DFT results

Crystal, Space group, Case, Method, Remark, γ_surf [J/m^2]
Pt4V, "I4/m, #87", "(110) face, 8.7 Å film", AM05, doubtful: it includes the strain energy of another functional's geometry, 2.69
RuSc6P2, "P-62m, #189", "(10-10) face, 12.4 Å film", LDA, doubtful: it includes the strain energy of another functional's geometry, 1.25
Co4IrRu, "Amm2, #38", "(010) face, 5.2 Å film", SevenNet-0 (machine-learned potential), -, 2.70
BaPdAgZn, R3m, "(11-20) surface, 4.5 Å film", PBEsol, -, 0.80
CuAg, "P4/nmm, #129", "(100) face, 5.7 Å film", vdW-DF-C09, doubtful: it includes the strain energy of another functional's geometry, 1.83
AgCaF4, "I41/a, #88", "(101) face, 9.9 Å film", rev-vdW-DF2, doubtful: it includes the strain energy of another functional's geometry, 0.28
Mg2ZnO3, Cmmm, "(010) surface, 19.1 Å film", PBEsol, -, 0.89
Cu3Si2, "R-3m, #166", "(10-11) face, 4.6 Å film", HISS, doubtful: it includes the strain energy of another functional's geometry, 1.04
MgIn2, C2/c, "(001) surface, 13.7 Å film", HSE06, doubtful: it includes the strain energy of another functional's geometry, 0.60
ScYAs, "P4/nmm, #129", "(100) face, 4.1 Å film", r²SCAN, -, 1.19
V3PtN, C2/m, "(100) surface, 17.6 Å film", PBEsol, -, 2.75
Cu2GeS2Te, "Imm2, #44", "(100) face, 7.8 Å film", HSEsol, doubtful: it includes the strain energy of another functional's geometry, 0.40
CeSi2, "I41/amd, #141", "(110) face, 7.1 Å film", MACE-MPA-0 (machine-learned potential), -, 1.05
Ag2LaLiP2, "P-3m1, #164", "(10-10) face, 3.7 Å film", PBEsol, -, 1.31
NiIrSrSb2, "P4/nmm, #129", "(100) face, 13.6 Å film", SevenNet-l3i5 (machine-learned potential), -, 0.50
CuNa2CsS2, "I4/mmm, #139", "(100) face, 7.4 Å film", PBEsol, "doubtful: the cells may differ in a second way, such as a distortion that only some of them made, so their differences needn't come from the stated change", 0.36